Computed values

- diffusion of the Si vacancy along the (101) twin boundary in MnP-type NiSi: RPBE (remark: not checked against measurements) segregation energy relative to the same defect in bulk NiSi (negative = favourable) 0.08 eV